Calculated properties

crystal, method, remark, "log10(k1/s⁻¹), forward step, T = 200 °C", "log10(k1/s⁻¹), forward step, T = 300 °C", "log10(k1/s⁻¹), forward step, T = 400 °C", "log10 kb (s⁻¹ per site, unit coverages) at 300 °C"
the reaction MoH2(Cp)* → MoH2* + (Cp)* on Mo(110), harmonic transition-state theory on optB88-vdW//rev-vdW-DF2, the same calculation in rev-vdW-DF2 missed its lab check on barriers, 8.5, 9.3, 9.8, 9.8